Within r2SCAN+rVV10, Ca2LaNSn (P4/mmm) is found to have a ΔE_f of -1.2 eV atom⁻¹.
Within r2SCAN+D4, La3NS3 (Pnma) is found to have a ΔE_f of -2.4 eV atom⁻¹.
As2CdLi2Mg (P-4m2) was studied in HSE06, where its ΔE_f equals -0.7 eV atom⁻¹.
Pr2Si4Tb3 (P2_1/c) was studied in r2SCAN, where its ΔE_f equals -0.8 eV atom⁻¹.
Gd2Os (I4/mmm) was studied in r2SCAN, where its ΔE_f equals -0.2 eV atom⁻¹.
BaCuSi (P2_13) was studied in r2SCAN, where its ΔE_f equals -0.4 eV atom⁻¹.
Pd8InSb2 (C2/m) was studied in r2SCAN, where its ΔE_f equals -0.4 eV atom⁻¹.
Within r2SCAN, Al4Ce (I4/mmm) is found to have a ΔE_f of -0.3 eV atom⁻¹. Experiment gives Al4Ce (phase not stated) a formation enthalpy of -39 kcal/mol (298 K).
Within r2SCAN, ScFe3Si2 (P6/mmm) is found to have a ΔE_f of -0.5 eV atom⁻¹.
Within r2SCAN+rVV10, ScTe4 (P4/mcc) is found to have a ΔE_f of -0.7 eV atom⁻¹.
cubic FeSbV was studied in r2SCAN, where its ΔE_f equals -0.1 eV atom⁻¹.
MgPt2Si2 (C2/m) was studied in r2SCAN, where its ΔE_f equals -0.7 eV atom⁻¹.